{"formula": "SrTiF5", "sg": "C2/c", "xc": "r2SCAN", "maximum phonon frequency at Γ (simulation cell) [cm⁻¹]": 578.9, "largest local magnetic moment (spin contribution) [Bohr magnetons]": 0.758}
{"formula": "Pb3SO4I2", "sg": "Amm2", "xc": "PBEsol", "formation enthalpy [eV/atom]": -1.0}
{"formula": "CaN6", "sg": "P2_1/m", "xc": "HSEsol+SOC", "average electron effective mass [m_e]": 1.11}
{"formula": "MgGaAlSe2Te2", "sg": "C2", "xc": "r2SCAN", "remark": "without LO-TO splitting", "highest optical phonon frequency at Γ [cm⁻¹]": 354}
{"formula": "ordered Ba0.75Sr0.25O", "sg": "Pm-3m", "xc": "rigid-ion Morse (force field)", "volume [A^3/atom]": 20}
{"formula": "Ag2NaNbSe4", "sg": "I-42m", "case": "on the lattice of K2NaNbSe4", "xc": "SevenNet-0 (machine-learned potential)", "remark": "without LO-TO splitting", "highest optical phonon frequency at Γ [cm⁻¹]": 299}
{"formula": "ordered Sn0.25Si0.75", "sg": "P-4m2", "case": "-3% axial strain in the [100] direction", "xc": "SCAN", "volume [A^3/atom]": 23}
{"formula": "Al (aluminum)", "case": "+1.12% [001]/[110] shear strain", "xc": "EAM (force field)", "E_strain [meV per atom]": 0.206, "shear stress τ [GPa]": 0.355}
{"formula": "TaNbWRu", "sg": "P4mm", "xc": "HSE06", "softest optical mode frequency at q = 0 (negative if unstable) [cm⁻¹]": 113.6}
{"formula": "half-Heusler ScAuSn", "sg": "F-43m", "case": "-3% uniaxial strain along [001]", "xc": "HSEsol", "remark": "doubtful: the gap is so narrow that the bands may be crossed or inverted", "calculated direct band gap [eV]": 1.598}
{"formula": "ordered Sc0.5Ga0.5N", "sg": "Cm", "case": "+1% axial strain in the [010] direction", "xc": "HSE06", "softest optical mode frequency at q = 0 (negative if unstable) [cm⁻¹]": 137.4}
{"formula": "NbS2 (niobium disulfide)", "sg": "R3m", "case": "lattice fixed to that of NbSe2", "xc": "HSE06+D3(BJ)", "softest optical mode frequency at q = 0 (negative if unstable) [cm⁻¹]": 215.6}
{"formula": "HfCoNiIn", "sg": "I-4m2", "xc": "r2SCAN", "magnetic moment [μB/atom]": 0.5}
{"formula": "YHOSe", "sg": "P2_1/m", "xc": "r²SCAN+D3(BJ)", "static dielectric constant": 12}
{"formula": "A15 V3Ga", "sg": "Pm-3n", "xc": "r2SCAN", "remark": "without LO-TO splitting", "highest optical phonon frequency at Γ [cm⁻¹]": 266}
{"formula": "NaCaLaH6", "sg": "P3", "xc": "PBEsol", "remark": "doubtful", "directional harmonic mean hole mass ⟨1/m_h*⟩⁻¹ [m_e]": 1.663}